DFT results

- corundum (alumina), molybdenum at an interstitial site, overall spin moment 2 μB when the defect charge is +4, 3 μB when it is +3: DFT-HSE06 (remark: the same atoms are lower as another defect; an unsure charge correction; such values missed their lab check) spectral width of the emission at T = 0 K (e⁻ capture, initial q = +4) 0.77 eV
- baddeleyite-type hafnium oxide, defect pair of tin at the hafnium position and tantalum at the hafnium position, overall spin moment 1 μB when the defect charge is 0, 0 μB when it is -1: DFT-r2SCAN (remark: one charge is never the lowest (negative U); the host also self-traps holes; such values missed their lab check) FWHM at 0 K of the luminescence from hole capture by a centre of charge -1 0.55 eV
- cubic diamond (carbon), substitutional cadmium dopant, overall spin moment 3 μB when the defect charge is +1, 2 μB when it is 0: DD-r²SCAN (remark: such values missed their lab check) spectral width of the emission at T = 0 K (e⁻ capture, initial q = +1) 0.21 eV, FWHM at 0 K of the luminescence from hole capture by a centre of charge 0 0.21 eV
- 2H-aluminum nitride, defect pair of hafnium at the aluminum position and a nitrogen vacancy defect, overall spin moment 2 μB when the defect charge is 0, 1 μB when it is -1: HISS (remark: such values missed their lab check) spectral width of the emission at T = 0 K (e⁻ capture, initial q = 0) 0.52 eV, FWHM at 0 K of the luminescence from hole capture by a centre of charge -1 0.54 eV
- zinc-blende GaAs (F-43m), Os on Ga's site, net spin 1 μB at charge 0 and 2 μB at charge -1: HISS (remark: the spin is unsure; such values missed their lab check) spectral width of the emission at T = 0 K (e⁻ capture, initial q = 0) 0.12 eV, FWHM at 0 K of the luminescence from hole capture by a centre of charge -1 0.12 eV
- 4H-silicon carbide, defect pair of boron at the silicon position and magnesium at the silicon position, on two quasi-cubic Si lattice sites, total spin moment 2 μB in the -1 charge state and 1 μB in the -2 charge state: DFT-HSE06 (remark: the spin is unsure; such values missed their lab check) spectral width of the emission at T = 0 K (e⁻ capture, initial q = -1) 0.40 eV, FWHM at 0 K of the luminescence from hole capture by a centre of charge -2 0.34 eV
- anatase titanium dioxide (I4_1/amd, No. 141), vanadium at the titanium position, overall spin moment 1 μB when the defect charge is 0, 2 μB when it is -1: DFT-HSE06 (remark: the host also self-traps holes; such values missed their lab check) FWHM at 0 K of the luminescence from hole capture by a centre of charge -1 0.55 eV
- silicon-I, defect pair of a substitutional indium dopant and a substitutional platinum dopant, overall spin moment 0 μB when the defect charge is +1, 1 μB when it is 0: DD-r²SCAN (remark: such values missed their lab check) FWHM at 0 K of the luminescence from hole capture by a centre of charge 0 0.08 eV
- beta-Ga2O3 (C2/m), P on O's site, on the O site with 3 Ga neighbours at a mean 1.91 Å, net spin 0 μB at charge +1 and 1 μB at charge 0, in a metastable form at charge +1: DFT-HSE06 (remark: a lower electronic state was found; one charge is never the lowest (negative U); one vibration describes it poorly; the host also self-traps holes; such values missed their lab check) FWHM at 0 K of the luminescence from hole capture by a centre of charge 0 0.39 eV
- HfZrO4 (Pc), vacancy of O next to interstitial H, on the O site with 2 Hf + 1 Zr neighbours at a mean 2.11 Å, net spin 1 μB at charge +2 and 0 μB at charge +1, in a metastable form at charge +1: DFT-HSE06 (remark: one charge is never the lowest (negative U); the pair isn't bound at some charges; such values missed their lab check) spectral width of the emission at T = 0 K (e⁻ capture, initial q = +2) 0.44 eV